DFT results

When Ca3MgAl8 (R3m) is calculated with r²SCAN, the mass per unit volume is 2.43 g/cc, the E_compound − E_competing phases is 8 meV per atom, the atomisation energy per atom is 3.33 eV per atom and the DOS at E_F is 0.43 per eV per atom. When MnGaSn (#139) is calculated with r²SCAN, the mass per unit volume is 7.13 g/cc, the E_compound − E_competing phases is 77 meV per atom, the atomisation energy per atom is 3.19 eV per atom and the DOS at E_F is 0.45 per eV per atom. When KCu2TaSe4 (Ama2) is calculated with r²SCAN, the mass per unit volume is 5.24 g/cc, the E_compound − E_competing phases is -1 meV per atom and the atomisation energy per atom is 4.20 eV per atom. When NaScRh2 (#225) is calculated with r²SCAN, the mass per unit volume is 7.07 g/cc, the E_compound − E_competing phases is 318 meV per atom, the atomisation energy per atom is 4.26 eV per atom and the DOS at E_F is 0.48 per eV per atom. When CuIn2Se4 (#82) is calculated with r2SCAN+rVV10, the mass per unit volume is 5.61 g/cc, the E_compound − E_competing phases is 52 meV per atom, the atomisation energy per atom is 3.39 eV per atom and the DOS at E_F is 0.68 per eV per atom. We ran r²SCAN on V5GaC2 (#71) and found that its mass per unit volume is 6.39 g/cc, its E_compound − E_competing phases is 48 meV per atom, its atomisation energy per atom is 5.66 eV per atom and its DOS at E_F is 0.39 per eV per atom. We ran r2SCAN+rVV10 on CaLa2S4 (calcium lanthanum sulfide) (#122) and found that its mass per unit volume is 4.55 g/cc, its E_compound − E_competing phases is 6 meV per atom and its atomisation energy per atom is 5.80 eV per atom. Measurements on CaLa2S4 (I-43d) find a density of 4.524 g/cm³. When SrSn(PO4)2 (#15) is calculated with r²SCAN, the mass per unit volume is 4.10 g/cc, the E_compound − E_competing phases is -13 meV per atom and the atomisation energy per atom is 5.46 eV per atom. In experiments on it, the density is 4.146 g/cm³ (single crystal, 298 K, X-ray density, single-crystal X-ray diffraction). When NdMo6Te8 (#148) is calculated with r2SCAN+rVV10, the mass per unit volume is 7.76 g/cc, the E_compound − E_competing phases is 35 meV per atom and the DOS at E_F is 0.57 per eV per atom. When YZr2Ru3 (P4/mmm) is calculated with r²SCAN, the mass per unit volume is 8.80 g/cc, the E_compound − E_competing phases is -6 meV per atom, the atomisation energy per atom is 6.35 eV per atom and the DOS at E_F is 0.31 per eV per atom. We ran r²SCAN on Ba6O5 (C2/m) and found that its mass per unit volume is 5.75 g/cc, its E_compound − E_competing phases is 60 meV per atom, its atomisation energy per atom is 4.86 eV per atom and its DOS at E_F is 0.27 per eV per atom. When Sr2CaSbO6 (#14) is calculated with r²SCAN, the mass per unit volume is 5.02 g/cc, the E_compound − E_competing phases is 45 meV per atom, the atomisation energy per atom is 5.05 eV per atom and the DOS at E_F is 0.44 per eV per atom. We ran r2SCAN+rVV10 on Cu2HgSiSe4 (#121) and found that its mass per unit volume is 6.28 g/cc, its E_compound − E_competing phases is -3 meV per atom and its atomisation energy per atom is 3.41 eV per atom. When Cu2HgSiSe4 (wurtz-stannite, Pmn21) is measured, the density is 6.248 g/cm³ (300 K, X-ray). When Tb2PtAl4Ge2 (I4/mmm) is calculated with r²SCAN, the mass per unit volume is 7.35 g/cc, the E_compound − E_competing phases is 5 meV per atom and the DOS at E_F is 0.31 per eV per atom. We ran rev-vdW-DF2 on SrBiO2Cl (Cmcm) and found that its mass per unit volume is 6.05 g/cc and its E_compound − E_competing phases is -46 meV per atom. When Sr2LaCu4O8 (#65) is calculated with r²SCAN, the mass per unit volume is 5.85 g/cc, the E_compound − E_competing phases is 23 meV per atom, the atomisation energy per atom is 4.93 eV per atom and the DOS at E_F is 0.15 per eV per atom.